Simulation summary

N2 on an otherwise clean Ta(110) surface, molecular adsorbate, areal density 0.81 nm⁻² | rev-vdW-DF2 (remark: the same calculation in r2SCAN+rVV10 missed its lab check) | binding energy to the surface (negative if bound): -3.08 eV
W(NtBu)2(NMe2)2 adsorbed on bare β-Ga2O3(010), molecular adsorbate, areal density 0.49 nm⁻² | HSE06-D3//r²SCAN+rVV10 (remark: not checked against measurements; the surface is metastable, as it has a lower form) | binding energy to the surface (negative if bound): -4.31 eV
WCl5 on Si0.5Ge0.5(100)-(2×1):Cl, one Cl on every dimer atom, molecular adsorbate, areal density 0.82 nm⁻² | ωB97M-V//r²SCAN+rVV10 (remark: not checked against measurements; one random arrangement of the alloy) | binding energy to the surface (negative if bound): -0.46 eV
SiMe3Cl adsorbed on Si(100)-(2×1), with one Br on each dimer atom, molecular adsorbate, areal density 0.85 nm⁻² | ωB97M-V//r²SCAN+rVV10 (remark: not checked against measurements) | binding energy to the surface (negative if bound): -0.39 eV
I* on Ir(111) precovered with 1.9 hfac/nm², 1.61 nm² cell, hfac: hexafluoroacetylacetonate | r²SCAN+rVV10//rev-vdW-DF2 (remark: the same calculation in rev-vdW-DF2 missed its lab check on clean surfaces) | ΔE_ads (negative for stable adsorption): -3.29 eV
SiF3N(CH3)2 adsorbed on the Si-terminated Mo5Si3(110) surface | rev-vdW-DF2 (remark: this method missed its lab check) | ΔE_ads (negative for stable adsorption): -0.46 eV | formation energy against CH4(g), NH3(g), SiH4(g), HF(g) and H2(g): -3.04 eV
MoBr4 on Si-terminated Mo3Si(110) with 7.4 Cl atoms per nm² preadsorbed, 1.35 nm² surface supercell | RPBE//rev-vdW-DF2 (remark: the same calculation in rev-vdW-DF2 missed its lab check on clean surfaces; the layer rearranges into a higher form than its reference, and a lower one may exist) | ΔE_ads (negative for stable adsorption): 0.64 eV
Zr(NEtMe)4 adsorbed on β-Si3N4(0001) with 6.0 OH and 6.0 NH per nm², molecular adsorbate, areal density 0.67 nm⁻² | RPBE-D3//r²SCAN+rVV10 (remark: not checked against measurements; the surface is metastable, as it has a lower form; at best metastable, as a reacted form is lower in r2SCAN+rVV10) | binding energy to the surface (negative if bound): -0.88 eV
CH3CH2I on Ru(0001) with 11.8 preadsorbed F atoms per nm², 1.02 nm² surface supercell | optB88-vdW//rev-vdW-DF2 (remark: the same calculation in rev-vdW-DF2 missed its lab check on clean surfaces) | ΔE_ads (negative for stable adsorption): -1.45 eV | weakening of adsorption relative to the clean surface (positive if weaker): -0.05 eV
Si2Cl6 adsorbed on Co/Si-terminated CoSi(100) precovered with 1.9 (EtCp) per nm², 1.56 nm² cell | RPBE//rev-vdW-DF2 (remark: the same calculation in rev-vdW-DF2 missed its lab check on clean surfaces) | ΔE_ads (negative for stable adsorption): 0.66 eV
CH4 on the fluorinated anatase TiO2(001) surface (terminal F, 4.7 per nm²), molecular adsorbate, areal density 0.78 nm⁻² | ωB97M-V//r²SCAN+rVV10 (remark: not checked against measurements; the real surface's reconstruction is left out) | binding energy to the surface (negative if bound): -0.18 eV
CF2=CF-CF=CF2 adsorbed on pristine Pd(111), molecular adsorbate, areal density 0.95 nm⁻² | rev-vdW-DF2 (remark: the same calculation in r2SCAN+rVV10 missed its lab check) | binding energy to the surface (negative if bound): -2.16 eV
N2 adsorbed on Cl-terminated Ge(100)-(2×1) with one Cl per dimer atom, molecular adsorbate, areal density 0.78 nm⁻² | ωB97M-V//r²SCAN+rVV10 (remark: not checked against measurements) | binding energy to the surface (negative if bound): -0.10 eV
Rh(CH2CHCH2)(CO)2 on Si-terminated MnP-type RhSi(011) (cell axes b < a < c) pre-covered with 20.2 Rh/nm², 1.58 nm² surface supercell | r²SCAN+rVV10//rev-vdW-DF2 (remark: the same calculation in rev-vdW-DF2 missed its lab check on clean surfaces; an adsorbed state may be short-lived; it may split as it lands) | ΔE_ads (negative for stable adsorption): -5.24 eV | weakening of adsorption relative to the clean surface (positive if weaker): -2.09 eV
GaN(0001) with OH on three of every four top Ga atoms and H2O on the fourth, with adsorbed MoF6, molecular adsorbate, areal density 0.95 nm⁻² | ωB97M-V//r²SCAN+rVV10 (remark: not checked against measurements; partly dissociated, with a bond stretched by over 18%; the slab has an unscreened polarization field; the surface is metastable, as it has a lower form; at best metastable, as a reacted form is lower in r2SCAN+rVV10; a bond of the surface opens) | binding energy to the surface (negative if bound): -1.32 eV
SiH3CH3 on iPr-amd-precovered Ni/Si-terminated NiSi(111) (1.3 iPr-amd/nm²), 1.54 nm² cell, iPr-amd: N,N'-diisopropylacetamidinate | optB88-vdW//rev-vdW-DF2 (remark: the same calculation in rev-vdW-DF2 missed its lab check on clean surfaces; an adsorbed state may be short-lived) | ΔE_ads (negative for stable adsorption): -0.58 eV
acetylacetone (enol) adsorbed on fluorinated rutile GeO2(110), with 5.6 terminal F and 5.6 bridging F per nm², molecular adsorbate, areal density 0.93 nm⁻² | rev-vdW-DF2//r²SCAN+rVV10 (remark: not checked against measurements; the gap nearly closes, so it's sensitive to the cell and method; depends on the slab's thickness) | binding energy to the surface (negative if bound): -0.59 eV
aniline adsorbed on α-cristobalite SiO2(101) with 4.9 Cl per nm², molecular adsorbate, areal density 0.61 nm⁻² | r²SCAN+rVV10 (remark: not checked against measurements) | binding energy to the surface (negative if bound): -0.42 eV
Co(CO)4_ad on the CoAl(110) facet terminated by both Al and Co and already bearing CO at a surface density of 4.4 nm⁻², 0.91 nm² surface supercell | rev-vdW-DF2 (remark: this method missed its lab check on clean surfaces; an adsorbed state may be short-lived; it may split as it lands) | ΔE_ads (negative for stable adsorption): -3.54 eV | weakening of adsorption relative to the clean surface (positive if weaker): 0.36 eV
Rh(Me-amd)(CO)2 adsorbed on Rh(111) precovered with 10.2 H per nm², 1.57 nm² cell, Me-amd: N,N'-dimethylacetamidinate | rev-vdW-DF2 (remark: this method missed its lab check on clean surfaces; a ligand is bound by another atom than usual) | ΔE_ads (negative for stable adsorption): -3.26 eV | weakening of adsorption relative to the clean surface (positive if weaker): 0.30 eV
MoCp(CO)2(NO) adsorbed on Mo(110) precovered with 4.6 NH per nm², 1.75 nm² surface supercell | rev-vdW-DF2 (remark: this method missed its lab check on clean surfaces; an adsorbed state may be short-lived) | ΔE_ads (negative for stable adsorption): -5.38 eV
MoCl5 adsorbed on the silicon-terminated (112) face of tetragonal MoSi2 already covered with 5.6 iodine atoms per square nanometer, 1.24 nm² surface supercell | r²SCAN+rVV10//rev-vdW-DF2 (remark: the same calculation in rev-vdW-DF2 missed its lab check on clean surfaces; the surface itself rearranges; the layer rearranges into a higher form than its reference, and a lower one may exist; the search may have missed a lower arrangement of the layer) | ΔE_ads (negative for stable adsorption): -1.43 eV
Ta(NMe2)5 adsorbed on bare wurtzite ZnO(10-10), molecular adsorbate, areal density 0.54 nm⁻² | r²SCAN+rVV10 (remark: not checked against measurements) | binding energy to the surface (negative if bound): -2.52 eV
SiH4 adsorbed on Si-terminated NbSi2(10-12) precovered with 16.9 Nb per nm², 1.53 nm² cell | optB88-vdW//rev-vdW-DF2 (remark: the same calculation in rev-vdW-DF2 missed its lab check on clean surfaces; the surface itself rearranges; the layer rearranges into a lower form than its reference; an adsorbed state may be short-lived; it may split as it lands; the layer is metastable) | ΔE_ads (negative for stable adsorption): -2.19 eV
AlH2(CH3) adsorbed on the Al-terminated Ni2Al3(10-11) surface | rev-vdW-DF2 (remark: this method missed its lab check) | ΔE_ads (negative for stable adsorption): -2.30 eV | formation energy relative to Al(s), CH4(g) and H2(g): -0.72 eV
Al(CH3)3* on Al/Ir-terminated IrAl(110) precovered with 7.8 Cl*/nm², 1.02 nm² surface supercell | r²SCAN+rVV10//rev-vdW-DF2 (remark: the same calculation in rev-vdW-DF2 missed its lab check on clean surfaces; the layer rearranges into a higher form than its reference, and a lower one may exist; it may split as it lands) | ΔE_ads (negative for stable adsorption): -1.13 eV
N(CH3)3 adsorbed on the Al-terminated NiAl(100) surface | RPBE//rev-vdW-DF2 (remark: the same calculation in rev-vdW-DF2 missed its lab check) | ΔE_ads (negative for stable adsorption): -0.35 eV | energy of formation from CH4(g), NH3(g) and H2(g): 2.82 eV
CO adsorbed at the bare (100) facet of NiO, molecular adsorbate, areal density 0.73 nm⁻² | r²SCAN+rVV10 (remark: not checked against measurements; no Hubbard U) | binding energy to the surface (negative if bound): -0.87 eV
SiCl4 adsorbed on the CH3CH(CH3)O-precovered, Si-terminated C54-TiSi2(111) surface (3.7 CH3CH(CH3)O/nm²), 1.36 nm² surface supercell | optB88-vdW//rev-vdW-DF2 (remark: the same calculation in rev-vdW-DF2 missed its lab check on clean surfaces; the surface itself rearranges) | ΔE_ads (negative for stable adsorption): -0.68 eV | weakening of adsorption relative to the clean surface (positive if weaker): -0.19 eV
Al(C2H5)2Cl on η2-CuAl(001) with mixed Al/Cu termination (cell axes ordered b < c < a) | rev-vdW-DF2 (remark: this method missed its lab check) | ΔE_ads (negative for stable adsorption): -1.79 eV | formation energy referenced to solid Al and gas-phase CH4, HCl and H2: -0.07 eV
AlCl3 adsorbed on Al-terminated γ-TiAl(110) precovered with 4.4 N(CH3)2 per nm², 1.37 nm² surface supercell | rev-vdW-DF2 (remark: this method missed its lab check on clean surfaces; the surface itself rearranges; the layer rearranges into a higher form than its reference, and a lower one may exist) | ΔE_ads (negative for stable adsorption): -0.96 eV
SiH2Cl2 adsorbed on Si-terminated PtSi(011) (axes b < a < c) precovered with 6.3 Cl per nm², 1.58 nm² cell | r²SCAN+rVV10//rev-vdW-DF2 (remark: the same calculation in rev-vdW-DF2 missed its lab check on clean surfaces; the surface itself rearranges) | ΔE_ads (negative for stable adsorption): -0.31 eV | weakening of adsorption relative to the clean surface (positive if weaker): 0.09 eV